Calculated properties

Within r²SCAN+U+rVV10, AuCr2SbO4 [C2/m] is found to have a volume of 14 Å³/atom.
Within r²SCAN+rVV10, Zn2AlO2(AsO4) [P21/m] is found to have a volume of 10 Å³/atom.
Y3B2 [Pmma] was studied in DFT-r2SCAN, where its volume equals 21 Å³/atom.
Within DFT-r2SCAN, BaV3NS4 [P1] is found to have a volume of 18 Å³/atom.